## Mg2SiO4 (space group P-3m1)
DFT (r2SCAN) results
mh* (ab plane): 3.6 m_0
m*h,∥c: 8.2 m_0

## RbK2AlAs2 (space group Ibam)
r²SCAN+rVV10 results
m*h,∥c: 0.67 m_0
mh* (∥ a): 0.73 m_0
hole mass along the b-axis: 9.2 m_0

## Fe2CrO5 (space group Cmcm)
r²SCAN+U results
hole mass along the b-axis: 2.7 m_0
m*h,∥c: 4.9 m_0
mh* (∥ a): 8.2 m_0

## C4HN5 (space group P2_1/c)
r²SCAN+rVV10 results
effective mass of holes at 10° to the ab-plane normal: 3.6 m_0
hole mass along the b-axis: 9.0 m_0
hole mass 10° off the a-axis: 11 m_0